## cubic perovskite NiTlF3
MS1 results
magnetic moment per atom: 0.0 μB/atom
measured: NiTlF3 (6H, P63/mmc): saturation moment per atom = 0.084 μB (77 K)

## C4H12Br6O4Ta2 (P-1, No. 2)
HSE06+D3(BJ) results
calculated E_g (direct): 3.673 eV

## IrCo2Cu2Al (Imm2), at 3 GPa
r2SCAN results
magnetic moment per atom: 0.6 μB/atom

## MnNaRb2H6 (P-3m1, No. 164)
PBEsol results
B_0: 13 GPa

## In5Ag (I4/mcm, No. 140), at a pressure of 1 GPa
HSE06 results
remark: doubtful
DOS within ~0.4 eV of E_F: 0.321 states/eV per atom

## ZrSrSbPO8 (Cm, No. 8)
r2SCAN results
electron band mass: 0.86 m_e

## Ti2WTa3C6 (P-3m1, No. 164), +1% strain applied along the [11-20] axis
r²SCAN+rVV10 results
cell volume per atom: 11 Å3/atom

## SnMgO3 (P4/mbm, No. 127)
r2SCAN results
median optical excitation energy: 9.569 eV

## AlB3N4 (Amm2, No. 38)
r2SCAN results
cell volume per atom: 7 Å3/atom

## Sn2HfTe6, atomically thin sheet
LDA results
remark: doubtful
DOS within ~0.2 eV of E_F: 0.385 states/eV per atom

## GeI3F (Pnma, No. 62), at a pressure of 4.5 GPa
r²SCAN+SOC results
reciprocal of the direction-averaged inverse hole effective mass: 0.628 m_e

## Al2La4O (I4/mmm, No. 139), sheared by +1.2% between the [110] and [001] axes
HSE06 results
DOS within ~0.2 eV of E_F: 0.512 states/eV per atom
strain energy: 0.239 meV per atom
shearing stress (τ): 0.208 GPa

## Pd3LaGe (Imma, No. 74)
HSE06 results
DOS within ~0.2 eV of E_F: 0.401 states/eV per atom

## Ga2ZnRh4Mg (I-4m2, No. 119)
r2SCAN results
ρ_calc: 9.731 g/cm^3
average nearest-neighbor distance ⟨d_NN⟩: 2.585 angstrom
lattice parameter along the a axis: 6.026 angstrom
c: 12.05 angstrom

## Si2GeSn (Pmm2, No. 25), biaxial ε_∥ = +4.5%, (001) plane
LDA results
remark: doubtful: the gap is so narrow that the bands may be crossed or inverted
calculated E_g (direct): 0.266 eV

## C14H8Se2 (P21/c, No. 14), biaxial ε_∥ = +2%, (100) plane
rVV10 results
electron band mass: 2.15 m_e

## LiMgAl4 (F-43m)
HSE06 results
ΔH_f: 0.0 eV/atom

## VMo3S8 (P-6m2, No. 187), at a pressure of 1.5 GPa
rev-vdW-DF2 results
lattice parameter along the a axis: 3.152 angstrom
c: 23.87 angstrom
ρ_calc: 4.812 g/cm^3
average nearest-neighbor distance ⟨d_NN⟩: 2.389 angstrom
shortest bond length from V to its first coordination sphere: 2.344 angstrom
maximum first-shell bond length around vanadium: 2.344 angstrom

## orthorhombic PbCsBr3, [010] axis strained by -2.4%, remaining dimensions unchanged
r2SCAN results
calculated E_g (direct): 3.438 eV

## Ag6AuCuSc4 (I4mm, No. 107)
PBEsol results
calculated E_g: 0.0 eV

## MnFe4Pt3Pd4 (Pmmm)
PBEsol results
remark: not the ground state; doubtful: it relaxed to a cell whose proportions differ from the given one's by over 8%
magnetic moment per atom: 1.5 μB/atom

## LuVNO (P4/mmm)
HSE06 results
cell volume per atom: 12 Å3/atom

## Nb4CuTe8 (F-43m)
PET-OMat-S (machine-learned potential) results
polycrystalline longitudinal elastic wave velocity v_l: 3.352 km s⁻¹
S-wave velocity of the polycrystalline material: 1.434 km s⁻¹
Θ_D (elastic): 161.6 K

## Cu4AuRh (Pmmm, No. 47)
PET-OMAD-S (machine-learned potential) results
remark: without LO-TO splitting
highest phonon wavenumber at q = 0 (without LO–TO splitting): 242 cm^-1

## PbCs2F2I4 (I4/mmm, No. 139)
mBJ results
remark: doubtful
reciprocal of the direction-averaged inverse hole effective mass: 1.098 m_e

## Hf7Ga2O6 (C2/m)
PBEsol results
cell volume per atom: 14 Å3/atom

## BiLiBa (P63/mmc, No. 194), sheared by +3.6% between the [0001] and [1-100] axes
sX-LDA results
calculated E_g (direct): 0.736 eV

## Ru2VTi3Si4 (Amm2, No. 38), +1.5% strain applied along the [010] axis
r2SCAN results
cell volume per atom: 14 Å3/atom

## Bi2Sc2Cs2S (I4/mmm, No. 139)
PET-MAD-S 1.6 (machine-learned potential) results
remark: without LO-TO splitting
highest phonon wavenumber at q = 0 (without LO–TO splitting): 347 cm^-1

## Al2MnFe4 (R-3m, No. 166), at a pressure of 2 GPa
PBEsol results
cell volume per atom: 12 Å3/atom

## Bi3Cd4Rb (P4/mmm, No. 123)
PBEsol results
cell volume per atom: 32 Å3/atom

## AlPtV (P63/mmc, No. 194)
PBEsol results
calculated E_g: 0.0 eV